Relaxed structures from a DFT study of a free-standing (001) film of 6 cation layers cut from polar orthorhombic (Pca21) ZrO2; polar axis c, 1×2 cell, with 2 × (OH⁻ added on the positive face and H⁺ added on the negative face), doped with 2 Ga for Zr and 1 O vacancy per 53 Å² cell

They can include metastable forms, forms that only their symmetry keeps from distorting, and reference structures, such as a clean host or a free molecule. Many lattices were held, and may come from another functional. Learned potentials proposed many of the starting structures, and made any amorphous part.

A film (2 Ga, 4 H, 49 O and 22 Zr atoms), relaxed in r2SCAN+rVV10:
77
Lattice="5.0622 0 0 0 10.5463 0 0 0 30.3" pbc="T T F"
H 1.44 1.879 6.994
O 2.055 1.234 7.375
H 3.371 4.736 7.415
O 2.613 4.111 7.451
O 4.58 5.951 8.08
O 0.504 8.582 8.16
O 0.181 3.165 8.296
O 4.307 0.52 8.649
Zr 3.453 2.388 8.69
Zr 1.078 4.87 8.748
Zr 1.077 10.421 8.762
Zr 3.981 7.679 8.897
O 2.28 6.463 9.757
O 2.685 9.146 9.763
O 2.09 1.247 9.998
O 2.586 3.799 10.005
O 0.292 4.586 10.692
O 4.635 7.171 10.689
O 0.358 9.795 10.721
O 4.448 2.026 10.791
Zr 3.632 0.164 11.122
Zr 3.534 5.31 11.225
Zr 1.418 8.032 11.159
Zr 1.209 2.72 11.306
O 2.259 6.58 12.426
O 2.737 9.205 12.398
O 2.234 1.287 12.492
O 2.625 3.952 12.534
O 4.607 0.578 13.098
O 4.56 5.82 13.122
O 0.393 8.442 13.085
O 0.309 3.231 13.202
Zr 3.709 7.665 13.721
Zr 1.285 10.272 13.706
Zr 3.622 2.339 13.751
Zr 1.229 5.028 13.785
O 2.28 1.124 15.011
O 2.272 6.422 15
O 2.714 9.039 15.014
O 2.65 3.777 15.068
O 0.324 9.743 15.519
O 4.657 1.876 15.599
O 4.682 7.067 15.574
O 0.324 4.534 15.723
Zr 3.59 5.33 16.199
Zr 3.655 0.074 16.25
Zr 1.319 7.985 16.256
Zr 1.284 2.706 16.368
O 2.371 1.375 17.521
O 2.889 4.001 17.643
O 2.516 6.589 17.647
O 2.634 9.27 17.65
O 0.186 8.496 17.864
O 4.755 0.655 17.951
O 0.455 3.326 18.282
Zr 3.777 2.319 18.796
Zr 1.146 10.159 18.837
Zr 3.661 7.856 19.019
Zr 1.705 5 19.127
O 0.082 6.258 19.196
O 2.357 0.938 19.978
O 2.796 3.5 20.173
O 4.752 9.286 20.19
O 2.864 6.253 20.338
O 2.222 8.932 20.274
O 4.802 1.483 20.571
O 0.548 4.304 21.042
Ga 4.56 5.793 20.999
Zr 1.415 2.407 21.199
Zr 3.485 10.49 21.463
Ga 1.07 8.47 21.736
O 5.045 7.104 22.155
O 2.476 1.381 22.511
O 0.235 10.024 22.556
H 3.328 8.171 22.82
O 2.672 8.893 22.768
H 0.712 10.393 23.306

A film (2 Ga, 4 H, 49 O and 22 Zr atoms), relaxed in r2SCAN+rVV10:
77
Lattice="5.0622 0 0 0 10.5463 0 0 0 30.3" pbc="T T F"
H 1.536 1.939 7.006
O 2.148 1.297 7.397
H 3.458 4.8 7.424
O 2.7 4.177 7.461
O 4.668 6.02 8.101
O 0.585 8.659 8.175
O 0.269 3.231 8.319
O 4.395 0.593 8.695
Zr 3.54 2.46 8.71
Zr 1.17 4.938 8.765
Zr 1.166 10.491 8.791
Zr 4.067 7.749 8.914
O 2.368 6.536 9.774
O 2.771 9.216 9.785
O 2.178 1.323 10.019
O 2.68 3.872 10.014
O 0.387 4.653 10.708
O 4.725 7.248 10.705
O 4.533 2.1 10.843
O 0.451 9.865 10.753
Zr 3.719 0.233 11.148
Zr 3.635 5.384 11.24
Zr 1.506 8.101 11.183
Zr 1.305 2.791 11.329
O 2.354 6.647 12.442
O 2.825 9.27 12.422
O 2.319 1.346 12.509
O 2.722 4.022 12.529
O 4.689 0.631 13.135
O 4.67 5.895 13.131
O 0.485 8.511 13.125
O 0.427 3.288 13.253
Zr 3.788 7.72 13.74
Zr 1.363 10.332 13.731
Zr 3.716 2.42 13.757
Zr 1.356 5.111 13.813
O 2.346 1.197 15.011
O 2.772 3.858 15.037
O 2.391 6.501 15.024
O 2.791 9.114 15.044
O 4.686 1.929 15.639
O 4.766 7.183 15.59
O 0.411 9.836 15.615
O 0.435 4.607 15.738
Zr 1.386 2.75 16.246
Zr 3.719 0.118 16.281
Zr 3.735 5.463 16.325
Zr 1.402 8.043 16.292
O 2.365 1.387 17.516
O 2.781 4.001 17.541
O 2.348 6.663 17.592
O 2.743 9.311 17.712
O 4.758 0.702 18.062
O 0.32 8.528 18.051
O 0.416 3.29 18.164
O 4.69 5.979 18.276
Zr 3.75 2.402 18.701
Zr 1.353 5.074 18.728
Zr 1.235 10.238 18.887
Zr 3.774 7.859 19.091
O 2.37 1.156 20.01
O 2.77 3.76 20.014
O 2.407 6.291 20.082
O 2.257 8.903 20.335
O 4.745 9.603 20.252
O 4.835 1.806 20.786
O 0.376 4.406 20.823
O 4.712 7.043 20.942
Ga 3.711 0.31 21.045
Ga 1.386 7.518 21.166
Zr 1.566 2.709 21.293
Zr 3.63 5.168 21.339
O 2.606 0.914 22.492
O 2.662 3.894 22.554
O 2.356 6.779 22.617
H 3.06 1.19 23.294
H 1.826 6.306 23.266

A film (2 Ga, 4 H, 49 O and 22 Zr atoms), relaxed in r2SCAN+rVV10:
77
Lattice="5.0622 0 0 0 10.5463 0 0 0 30.8" pbc="T T F"
H 1.544 1.968 7.013
O 2.158 1.324 7.397
H 3.474 4.825 7.428
O 2.716 4.201 7.464
O 4.682 6.045 8.102
O 0.602 8.679 8.178
O 0.284 3.256 8.317
O 4.408 0.614 8.684
Zr 3.554 2.482 8.71
Zr 1.184 4.962 8.764
Zr 1.178 10.515 8.788
Zr 4.081 7.773 8.916
O 2.382 6.559 9.776
O 2.784 9.239 9.787
O 2.192 1.344 10.017
O 2.693 3.895 10.018
O 0.398 4.678 10.704
O 4.737 7.271 10.709
O 4.547 2.121 10.83
O 0.462 9.888 10.752
Zr 3.73 0.256 11.147
Zr 3.648 5.407 11.242
Zr 1.52 8.125 11.185
Zr 1.313 2.815 11.326
O 2.367 6.67 12.444
O 2.836 9.294 12.424
O 2.33 1.372 12.506
O 2.736 4.047 12.542
O 4.7 0.657 13.131
O 4.687 5.918 13.13
O 0.498 8.534 13.134
O 0.43 3.317 13.233
Zr 3.802 7.74 13.74
Zr 1.376 10.363 13.729
Zr 3.722 2.447 13.756
Zr 1.364 5.126 13.816
O 2.357 1.226 15.01
O 2.41 6.509 15.026
O 2.817 9.137 15.045
O 2.78 3.872 15.077
O 4.718 1.957 15.599
O 4.78 7.19 15.597
O 0.436 9.858 15.614
O 0.44 4.619 15.725
Zr 3.738 0.166 16.26
Zr 1.375 2.782 16.298
Zr 3.753 5.457 16.324
Zr 1.416 8.064 16.273
O 2.414 1.409 17.502
O 2.811 4.053 17.615
O 2.424 6.705 17.583
O 2.77 9.337 17.736
O 4.815 0.791 17.977
O 0.392 8.522 18.028
O 0.45 3.333 18.221
O 4.754 5.998 18.318
Zr 3.746 2.45 18.769
Zr 1.242 10.332 18.807
Zr 1.461 5.143 18.855
Zr 3.782 7.797 18.968
O 2.254 1.267 19.941
O 4.538 9.67 20.001
O 2.516 6.422 20.108
O 2.832 3.797 20.183
O 4.739 1.768 20.673
O 2.064 9.352 20.738
O 0.495 4.409 20.772
Ga 1.32 2.689 20.9
O 4.804 7.171 20.919
Zr 3.845 5.351 21.209
Zr 3.502 0.307 21.428
Ga 0.454 8.773 21.421
O 2.209 1.9 22.425
O 4.638 9.802 22.66
H 2.514 2.527 23.091
O 3.334 4.974 23.078
H 2.85 5.397 23.787

A film (2 Ga, 4 H, 49 O and 22 Zr atoms), relaxed in r2SCAN+rVV10:
77
Lattice="5.0622 0 0 0 10.5463 0 0 0 30.3" pbc="T T F"
H 1.524 1.952 6.978
O 2.136 1.31 7.366
O 2.691 4.188 7.43
H 3.449 4.811 7.395
O 4.659 6.031 8.072
O 0.579 8.668 8.152
O 0.262 3.242 8.292
O 4.386 0.602 8.652
Zr 3.532 2.47 8.678
Zr 1.163 4.951 8.735
Zr 1.155 10.503 8.759
Zr 4.055 7.76 8.884
O 2.358 6.547 9.74
O 2.762 9.228 9.757
O 2.172 1.331 9.99
O 2.673 3.883 9.981
O 0.38 4.666 10.682
O 4.713 7.26 10.677
O 0.439 9.881 10.724
O 4.526 2.105 10.806
Zr 3.708 0.244 11.121
Zr 3.624 5.395 11.21
Zr 1.492 8.116 11.152
Zr 1.296 2.801 11.295
O 2.339 6.66 12.402
O 2.809 9.284 12.39
O 2.309 1.357 12.487
O 2.715 4.028 12.495
O 4.675 0.641 13.123
O 4.65 5.911 13.11
O 0.468 8.529 13.105
O 0.411 3.293 13.206
Zr 3.71 2.428 13.736
Zr 3.765 7.74 13.712
Zr 1.359 10.347 13.707
Zr 1.339 5.119 13.767
O 2.334 1.216 15
O 2.76 3.869 14.999
O 2.353 6.521 14.98
O 2.765 9.137 14.998
O 4.678 1.947 15.647
O 4.721 7.221 15.588
O 0.397 9.855 15.61
O 0.415 4.606 15.655
Zr 1.388 2.78 16.24
Zr 3.715 0.14 16.261
Zr 3.714 5.441 16.252
Zr 1.371 8.075 16.268
O 2.352 1.385 17.53
O 2.762 4.026 17.514
O 2.345 6.676 17.529
O 2.746 9.311 17.598
O 4.72 0.648 18.14
O 0.423 3.296 18.118
O 4.684 5.95 18.133
O 0.376 8.568 18.153
Zr 3.783 2.434 18.729
Zr 1.332 5.103 18.747
Zr 3.714 7.746 18.875
Zr 1.358 10.347 18.862
O 2.457 1.22 20.035
O 2.765 3.836 19.983
O 2.355 6.4 20.019
O 2.618 9.067 20.193
O 4.871 1.899 20.682
O 0.333 4.476 20.725
O 4.731 7.123 20.699
O 0.255 9.774 20.724
Ga 3.838 0.299 21.039
Ga 1.252 8.03 21.041
Zr 1.597 2.795 21.281
Zr 3.603 5.346 21.259
O 2.731 1.013 22.461
O 2.619 4.098 22.494
O 2.225 7.222 22.457
H 1.687 6.876 23.175
H 3.128 1.172 23.322

A film (2 Ga, 4 H, 49 O and 22 Zr atoms), relaxed in r2SCAN+rVV10:
77
Lattice="5.0622 0 0 0 10.5463 0 0 0 30.7" pbc="T T F"
H 1.67 1.908 6.993
O 2.287 1.261 7.367
O 2.847 4.133 7.425
H 3.605 4.756 7.387
O 4.816 5.978 8.062
O 0.735 8.614 8.153
O 0.417 3.189 8.283
O 4.54 0.548 8.644
Zr 3.689 2.415 8.676
Zr 1.318 4.897 8.727
Zr 1.311 10.451 8.756
Zr 4.208 7.705 8.876
O 2.512 6.493 9.727
O 2.917 9.175 9.747
O 2.326 1.276 9.993
O 2.826 3.829 9.978
O 0.534 4.613 10.674
O 4.864 7.207 10.671
O 0.592 9.83 10.72
O 4.682 2.053 10.793
Zr 3.865 0.193 11.118
Zr 1.645 8.063 11.139
Zr 3.778 5.34 11.204
Zr 1.448 2.749 11.292
O 2.491 6.607 12.385
O 2.961 9.233 12.372
O 2.462 1.31 12.499
O 2.867 3.975 12.494
O 4.827 0.592 13.119
O 4.802 5.858 13.107
O 0.625 8.48 13.107
O 0.551 3.243 13.192
Zr 3.862 2.376 13.747
Zr 3.911 7.691 13.696
Zr 1.521 10.302 13.7
Zr 1.491 5.06 13.758
O 2.486 1.163 15.043
O 2.903 3.811 15.003
O 2.501 6.468 14.952
O 2.914 9.094 14.961
O 4.84 1.9 15.642
O 4.849 7.17 15.59
O 0.54 9.807 15.592
O 0.572 4.547 15.658
Zr 3.868 5.372 16.24
Zr 1.509 8.034 16.218
Zr 3.895 0.107 16.278
Zr 1.535 2.729 16.289
O 2.915 3.961 17.507
O 2.472 6.615 17.457
O 2.881 9.226 17.497
O 2.517 1.307 17.623
O 0.538 3.267 18.134
O 4.917 0.632 18.17
O 4.834 5.935 18.151
O 0.532 8.565 18.179
Zr 1.527 5.098 18.713
Zr 3.925 2.365 18.824
Zr 3.79 7.705 18.768
Zr 1.576 10.273 18.848
O 2.96 3.866 19.968
O 2.551 6.391 19.955
O 3.124 9.236 20.002
O 2.431 1.314 20.275
O 0.535 4.585 20.627
O 4.906 2.107 20.778
H 4.968 1.145 20.946
O 0.702 10.047 20.878
O 4.726 7.257 20.992
Zr 3.833 5.416 21.16
Zr 1.706 3.069 21.355
Ga 4.369 8.972 21.434
Ga 2.219 0.09 21.77
O 2.78 4.384 22.481
O 3.426 9.756 22.754
O 1.669 1.552 22.895
H 2.184 1.587 23.707

A film (2 Ga, 4 H, 49 O and 22 Zr atoms), relaxed in r2SCAN+rVV10:
77
Lattice="5.0622 0 0 0 10.5463 0 0 0 30.5" pbc="T T F"
H 1.729 1.872 7.005
O 2.347 1.224 7.375
O 2.914 4.099 7.447
H 3.673 4.721 7.412
O 4.878 5.941 8.074
O 0.809 8.57 8.186
O 0.476 3.156 8.285
O 4.601 0.499 8.641
Zr 3.751 2.376 8.69
Zr 1.381 4.858 8.74
Zr 1.375 10.42 8.769
Zr 4.264 7.668 8.881
O 2.573 6.458 9.743
O 2.983 9.136 9.781
O 2.386 1.242 10.001
O 2.88 3.786 10.005
O 0.594 4.575 10.685
O 4.927 7.17 10.671
O 0.668 9.803 10.744
O 4.751 2.011 10.761
Zr 3.937 0.16 11.131
Zr 3.845 5.307 11.217
Zr 1.692 8.026 11.154
Zr 1.487 2.712 11.317
O 2.523 6.562 12.393
O 3.008 9.198 12.411
O 2.533 1.279 12.477
O 2.915 3.947 12.526
O 4.905 0.564 13.101
O 4.862 5.828 13.082
O 0.542 3.245 13.227
O 0.617 8.476 13.155
Zr 1.616 10.272 13.63
Zr 1.574 5.041 13.706
Zr 3.872 2.32 13.837
Zr 3.937 7.618 13.785
O 2.612 6.289 14.918
O 2.561 0.981 14.953
O 2.675 3.671 15.086
O 2.715 8.953 15.084
O 4.973 7.092 15.528
O 4.912 1.808 15.591
Ga 1.382 2.747 16.16
Ga 1.398 8.049 16.163
Zr 3.75 5.499 16.438
Zr 3.733 0.186 16.46
O 0.429 4.418 16.477
O 0.417 9.655 16.558
O 2.185 1.575 17.423
O 2.181 6.857 17.412
O 2.778 4.154 17.711
O 2.74 9.433 17.832
O 4.544 1.007 18.231
O 4.531 6.317 18.228
Zr 1.171 5.176 18.592
Zr 1.171 10.488 18.665
Zr 3.399 2.575 18.978
Zr 3.319 7.792 19.055
O 0.075 3.607 19.248
O 5.026 8.977 19.378
O 1.947 1.356 20.013
O 1.783 6.614 20.016
O 2.336 4.084 20.183
O 2.274 9.342 20.461
O 4.315 1.78 20.935
O 4.102 7.11 20.936
Zr 0.864 3.089 21.336
Zr 0.618 8.224 21.267
Zr 3.181 0.321 21.543
Zr 2.929 5.425 21.642
O 4.662 4.536 21.794
O 4.677 9.691 22.179
O 1.895 1.432 22.725
O 1.991 4.079 22.736
O 1.753 7.069 22.693
H 2.223 2.129 23.318
H 1.344 6.728 23.495

A film (2 Ga, 4 H, 49 O and 22 Zr atoms), relaxed in r2SCAN+rVV10:
77
Lattice="5.0622 0 0 0 10.5463 0 0 0 30.6" pbc="T T F"
H 1.736 2.056 7.018
O 2.364 1.405 7.369
O 2.954 4.268 7.432
H 3.714 4.89 7.408
O 4.908 6.112 8.113
O 0.852 8.723 8.129
O 0.513 3.333 8.288
O 4.641 0.665 8.549
Zr 1.401 0.021 8.735
Zr 3.792 2.525 8.668
Zr 1.431 5.029 8.732
Zr 4.324 7.857 8.908
O 2.617 6.621 9.755
O 3.005 9.295 9.788
O 2.424 1.374 10.003
O 2.922 3.941 9.983
O 4.779 2.154 10.733
O 0.65 4.739 10.69
O 4.97 7.316 10.699
O 0.636 9.913 10.663
Zr 3.947 0.306 11.153
Zr 3.895 5.463 11.184
Zr 1.731 8.205 11.174
Zr 1.526 2.848 11.282
O 2.589 6.715 12.407
O 3.015 9.374 12.432
O 2.531 1.449 12.535
O 2.983 4.092 12.485
O 4.953 0.732 13.033
O 0.601 3.432 13.143
O 4.891 5.964 13.143
O 0.674 8.6 13.117
Zr 1.63 5.183 13.645
Zr 3.947 2.496 13.742
Zr 3.994 7.798 13.756
Zr 1.613 10.437 13.794
O 2.48 6.486 14.992
O 2.861 9.045 15.006
O 2.796 1.136 15.071
O 2.761 3.87 15.056
O 0.094 2.072 15.403
O 4.86 7.147 15.625
O 0.465 9.842 15.576
Ga 4.255 0.533 16.042
Ga 1.567 2.857 16.225
Zr 1.51 8.098 16.161
Zr 3.729 5.49 16.437
O 0.456 4.487 16.561
O 2.235 6.62 17.511
O 1.826 1.603 17.623
O 2.792 3.985 17.643
O 4.341 0.722 17.887
O 1.989 9.087 17.975
O 4.546 6.279 18.304
Zr 1.11 5.008 18.587
Zr 0.962 0.064 18.884
Zr 3.394 2.364 18.857
O 0.041 3.416 19.229
Zr 3.173 7.633 19.188
O 4.639 9.091 19.729
O 2.222 1.163 20.059
O 2.323 3.865 20.139
O 1.719 6.419 20.088
O 4.759 1.158 20.545
O 2.12 9.08 20.626
O 4.081 6.821 20.993
Zr 0.961 2.772 21.306
Zr 0.585 7.94 21.431
Zr 3.46 10.424 21.387
Zr 2.954 5.118 21.648
O 4.549 3.99 21.811
O 2.179 1.107 22.55
O 4.662 9.304 22.488
O 1.918 3.845 22.712
O 1.728 6.729 22.765
H 2.358 1.468 23.424
H 1.373 6.364 23.582

A film (2 Ga, 4 H, 49 O and 22 Zr atoms), relaxed in r2SCAN+rVV10:
77
Lattice="5.0622 0 0 0 10.5463 0 0 0 30.7" pbc="T T F"
H 1.458 2.103 6.98
H 3.231 5.175 7.487
O 2.018 1.573 7.562
O 2.477 4.562 7.595
O 0.158 9.26 7.976
O 4.622 6.481 8.214
O 5.057 3.639 8.386
Zr 3.3 2.826 8.789
Zr 1.034 0.176 8.948
Zr 0.96 5.301 8.93
O 4.343 1.141 9.214
Zr 4.089 8.187 9.206
O 2.549 9.477 9.79
O 2.353 6.798 9.997
O 2.561 4.143 10.168
O 2.022 1.632 10.275
O 0.084 9.748 10.635
O 0.234 4.809 10.834
O 4.871 7.256 10.794
Zr 3.63 0.519 11.259
Zr 3.527 5.637 11.322
Zr 1.472 8.241 11.503
O 4.44 2.374 11.649
Zr 1.283 3.156 11.642
O 2.426 9.818 12.364
O 2.944 7.15 12.605
O 2.652 4.411 12.756
O 2.124 1.739 12.9
O 4.601 0.521 13.276
O 0.457 8.444 13.305
O 0.266 3.919 13.527
Zr 3.878 2.438 13.832
Zr 1.329 10.464 13.96
Ga 3.935 7.775 14.089
Ga 1.612 4.822 14.404
O 2.487 6.306 15.086
O 2.914 9.007 15.076
O 2.547 1.088 15.248
O 2.907 3.669 15.271
O 4.885 6.931 15.541
O 4.985 1.771 15.585
O 0.546 9.679 15.774
O 0.676 4.478 16.232
Zr 1.513 7.858 16.285
Zr 3.874 10.537 16.394
Zr 1.529 2.551 16.544
Zr 3.867 5.289 16.475
O 2.513 6.521 17.645
O 2.568 1.199 17.742
O 2.987 3.816 17.761
O 2.911 9.141 17.77
O 4.961 0.607 18.132
O 0.482 8.326 18.052
O 4.783 5.839 18.401
O 0.577 3.079 18.484
Zr 1.485 4.956 18.833
Zr 1.457 10.126 18.899
Zr 3.876 2.242 19.029
Zr 3.897 7.628 19.096
O 2.434 1.008 20.232
O 2.739 3.653 20.201
O 2.337 6.235 20.195
O 5.051 9.329 20.198
O 2.551 8.948 20.549
O 4.857 1.501 20.956
O 4.678 6.871 20.974
O 0.229 4.183 21.105
Zr 1.546 2.61 21.494
Zr 3.512 5.11 21.512
Zr 3.857 10.398 21.516
Zr 1.039 8.024 21.646
O 2.58 3.825 22.735
O 2.398 0.917 22.771
O 2.329 6.746 22.79
O 5.013 9.263 22.753
H 2.475 1.048 23.72
H 2.189 6.482 23.704

A film (2 Ga, 4 H, 49 O and 22 Zr atoms), relaxed in r2SCAN+rVV10:
77
Lattice="5.0622 0 0 0 10.5463 0 0 0 30.5" pbc="T T F"
H 1.459 1.927 7.01
O 2.085 1.276 7.366
O 2.661 4.149 7.413
H 3.42 4.771 7.368
O 4.62 6.015 8.021
O 0.202 3.212 8.182
O 0.579 8.621 8.217
O 4.34 0.541 8.634
Zr 3.495 2.432 8.663
Zr 1.108 4.902 8.677
Zr 1.125 10.489 8.773
Zr 4.007 7.73 8.853
O 2.317 6.509 9.719
O 2.738 9.202 9.762
O 2.123 1.302 10
O 2.595 3.832 9.976
O 0.305 4.626 10.581
O 4.663 7.243 10.649
O 4.497 2.089 10.681
O 0.427 9.865 10.776
Zr 3.687 0.249 11.114
Zr 1.451 8.078 11.105
Zr 3.577 5.341 11.166
Zr 1.203 2.797 11.32
O 2.286 6.624 12.383
O 2.811 9.235 12.384
O 2.295 1.393 12.478
O 2.619 4.055 12.523
O 4.649 5.895 12.95
O 4.692 0.718 13.031
O 0.192 3.387 13.141
O 0.477 8.444 13.161
Zr 3.729 7.635 13.626
Zr 1.335 10.344 13.603
Zr 3.581 2.433 13.824
Zr 1.304 5.155 13.762
O 2.464 0.934 14.961
O 2.123 3.597 14.958
O 2.546 6.379 14.973
O 2.886 8.93 15.085
O 0.43 9.885 15.397
O 0.04 6.505 15.467
O 4.611 2.052 15.702
Zr 1.295 8.07 16.138
Ga 1.294 2.485 16.162
Zr 3.8 10.517 16.318
Ga 3.683 5.922 16.523
O 3.009 4.383 17.292
O 4.759 8.598 17.314
O 2.389 1.564 17.387
O 2.347 6.912 17.532
O 0.604 3.537 17.773
O 2.434 9.485 17.751
O 4.86 0.853 17.996
Zr 3.859 2.743 18.243
O 4.742 6.19 18.384
Zr 1.457 5.246 18.632
Zr 1.495 0.288 18.943
Zr 3.784 8.023 18.948
O 2.93 4.02 19.745
O 0.183 9.407 19.824
O 2.969 1.517 19.888
O 2.355 6.632 20.028
O 2.711 9.395 20.459
O 0.485 4.381 20.596
O 0.516 1.419 20.68
O 4.749 7.177 20.894
Zr 3.759 5.42 21.087
Zr 1.921 2.887 21.152
Zr 4.201 0.095 21.271
Zr 1.282 8.194 21.404
O 2.936 4.125 22.358
O 2.902 1.315 22.478
O 0.259 9.542 22.479
O 2.477 6.946 22.593
H 3.077 1.585 23.383
H 2.368 6.624 23.49

A film (2 Ga, 4 H, 49 O and 22 Zr atoms), relaxed in r2SCAN+rVV10:
77
Lattice="5.0622 0 0 0 10.5463 0 0 0 30.5" pbc="T T F"
H 2.004 2.013 7.023
O 2.633 1.362 7.373
H 3.985 4.854 7.385
O 3.233 4.228 7.466
O 0.195 6.123 7.907
O 0.767 3.275 8.239
O 1.223 8.678 8.499
O 4.897 0.638 8.572
Zr 4.041 2.526 8.705
Zr 1.655 4.988 8.704
Zr 1.659 0.089 8.802
Zr 4.569 7.743 8.851
O 2.908 6.574 9.601
O 3.374 9.321 9.744
O 2.649 1.398 10.008
O 3.128 3.923 10.048
O 0.785 4.732 10.588
O 0.161 7.292 10.645
O 5.006 2.13 10.702
Zr 2.035 8.152 10.877
O 0.958 9.968 10.946
Zr 4.167 0.31 11.186
Zr 1.687 2.926 11.309
Zr 4.078 5.421 11.341
O 2.809 6.834 12.205
O 3.134 9.319 12.385
O 2.706 1.486 12.451
O 2.944 4.181 12.614
O 5 0.743 13.112
O 0.029 5.993 13.133
O 0.549 3.413 13.177
Zr 1.715 10.402 13.531
Ga 1.554 4.988 13.757
Zr 3.937 7.651 13.806
Zr 3.911 2.483 13.869
O 0.64 8.675 13.921
O 2.384 6.394 14.791
O 2.453 1.145 14.912
O 2.906 9.178 15.042
O 2.574 3.8 15.118
O 4.807 1.868 15.651
O 4.658 7.045 15.711
Zr 1.344 8.081 15.995
Ga 1.323 2.786 16.221
Zr 3.596 0.236 16.417
Zr 3.523 5.396 16.405
O 0.229 4.372 16.564
O 0.28 9.724 16.605
O 2.027 1.446 17.424
O 1.993 6.654 17.392
O 2.545 3.962 17.689
O 2.518 9.214 17.674
O 4.328 0.86 18.317
O 4.283 6.122 18.299
Zr 0.949 5.042 18.596
Zr 0.999 10.368 18.633
Zr 3.203 2.463 19.02
Zr 3.127 7.649 19.031
O 4.951 3.457 19.276
O 4.858 8.81 19.292
O 1.732 1.256 20.023
O 1.577 6.516 20.004
O 2.142 3.99 20.188
O 2.094 9.256 20.371
O 3.888 7.035 20.941
O 4.079 1.719 21.002
Zr 0.432 8.116 21.209
Zr 0.667 2.992 21.356
Zr 2.965 0.224 21.533
Zr 2.735 5.333 21.641
O 4.482 4.47 21.783
O 4.502 9.61 22.098
O 1.68 1.32 22.739
O 1.805 3.986 22.741
O 1.561 6.998 22.67
H 2.025 2.004 23.337
H 1.143 6.68 23.477

A film (2 Ga, 4 H, 49 O and 22 Zr atoms), relaxed in r2SCAN+rVV10:
77
Lattice="5.0622 0 0 0 10.5463 0 0 0 30.6" pbc="T T F"
H 3.611 9.691 6.989
O 3.382 3.655 7.403
O 2.978 9.309 7.607
O 0.199 0.928 7.869
O 0.415 8.38 8.15
H 1.06 7.632 8.158
Ga 2.397 4.779 8.435
O 2.513 6.585 8.647
Zr 4.392 2.563 8.684
Zr 1.467 10.28 8.723
Ga 3.793 7.92 8.911
O 0.945 3.727 8.968
O 2.681 1.237 9.63
O 3.27 4.091 10.033
O 2.796 9.037 10.106
O 4.802 7.08 10.444
O 0.397 9.897 10.461
O 4.949 1.983 10.695
Zr 1.689 2.927 10.982
Zr 3.76 0.247 11.273
Zr 1.286 8.165 11.326
Zr 4.011 5.44 11.44
O 0.73 4.588 11.622
O 2.446 6.714 12.247
O 2.311 1.452 12.325
O 2.948 3.954 12.566
O 2.68 9.408 12.58
O 0.27 8.688 12.989
O 4.662 0.795 13.101
O 4.68 6.065 13.337
Zr 1.411 5.071 13.683
Zr 1.305 10.484 13.798
Zr 3.691 2.497 13.926
Zr 3.607 7.836 13.854
O 0.485 3.317 14.041
O 2.176 6.613 14.901
O 2.269 1.303 14.999
O 2.745 4.047 15.094
O 2.586 9.216 15.136
O 0.191 9.947 15.504
O 4.516 7.319 15.644
O 4.478 1.978 15.88
Zr 1.174 2.939 16.271
O 0.37 4.84 16.274
Zr 1.161 8.151 16.334
Zr 3.564 0.171 16.431
Zr 3.54 5.576 16.395
O 2.094 1.457 17.538
O 2.143 6.769 17.545
O 2.616 4.064 17.598
O 2.469 9.388 17.792
O 0.013 8.701 17.927
O 4.463 0.769 18.21
O 0.199 3.309 18.381
O 4.398 6.139 18.39
Zr 1.083 5.179 18.703
Zr 3.463 2.51 18.836
Zr 1.07 10.44 18.904
Zr 3.501 7.894 19.094
O 2.096 1.302 20.115
O 2.381 3.924 20.059
O 1.967 6.512 20.067
O 4.681 9.538 20.167
O 2.163 9.241 20.541
O 4.521 1.747 20.888
O 4.937 4.464 20.971
O 4.285 7.147 20.97
Zr 1.174 2.891 21.364
Zr 3.142 5.375 21.383
Zr 3.505 0.14 21.463
Zr 0.659 8.298 21.636
O 2.218 4.092 22.61
O 2.021 1.2 22.663
O 1.937 6.962 22.716
O 4.647 9.564 22.72
H 2.085 1.349 23.611
H 1.73 6.553 23.562

A film (2 Ga, 4 H, 49 O and 22 Zr atoms), relaxed in r2SCAN+rVV10:
77
Lattice="5.0622 0 0 0 10.5463 0 0 0 30.6" pbc="T T F"
H 3.563 9.693 6.997
O 3.326 3.649 7.412
O 2.924 9.301 7.601
O 0.137 0.92 7.883
H 1.008 7.626 8.16
O 0.363 8.374 8.15
Ga 2.339 4.771 8.444
Zr 4.334 2.559 8.696
O 2.457 6.578 8.66
Zr 1.417 10.275 8.724
Ga 3.742 7.913 8.909
O 0.889 3.719 8.981
O 2.627 1.232 9.63
O 3.214 4.083 10.039
O 2.747 9.031 10.1
O 4.747 7.079 10.45
O 0.354 9.889 10.468
O 4.891 1.981 10.713
Zr 1.629 2.93 11.003
Zr 3.711 0.235 11.264
Zr 1.244 8.15 11.323
Zr 3.956 5.432 11.445
O 0.687 4.607 11.62
O 2.272 1.439 12.325
O 2.4 6.709 12.258
O 2.9 3.949 12.565
O 2.642 9.396 12.568
O 0.247 8.667 13.004
O 4.612 0.748 13.105
O 4.625 6.051 13.349
Zr 1.341 5.053 13.715
Zr 3.575 7.83 13.841
Zr 1.274 10.477 13.79
Zr 3.662 2.485 13.896
O 0.479 3.242 13.951
O 2.164 6.602 14.914
O 2.248 1.292 14.996
O 2.726 4.021 15.08
O 2.572 9.212 15.12
O 0.195 9.945 15.53
O 4.497 7.336 15.647
O 4.46 1.981 15.858
O 0.349 4.825 16.059
Zr 1.162 2.929 16.243
Zr 1.162 8.13 16.323
Zr 3.555 0.174 16.402
Zr 3.541 5.56 16.357
O 2.099 1.458 17.533
O 2.586 4.077 17.58
O 2.146 6.758 17.554
O 2.502 9.382 17.773
O 0.06 8.674 17.955
O 4.481 0.766 18.19
O 0.187 3.343 18.289
O 4.429 6.118 18.335
Zr 1.107 5.182 18.737
Zr 3.478 2.509 18.794
Zr 1.093 10.433 18.88
Zr 3.53 7.884 19.063
O 2.428 3.908 20.047
O 2.123 1.3 20.104
O 2.018 6.498 20.08
O 4.715 9.551 20.162
O 2.199 9.235 20.519
O 4.554 1.761 20.88
O 5.004 4.471 20.897
O 4.342 7.138 20.932
Zr 3.543 0.141 21.442
Zr 1.224 2.875 21.354
Zr 3.199 5.367 21.366
Zr 0.696 8.304 21.619
O 2.269 4.089 22.593
O 2.055 1.196 22.655
O 1.991 6.977 22.697
O 4.677 9.56 22.708
H 2.121 1.339 23.603
H 1.831 6.626 23.579
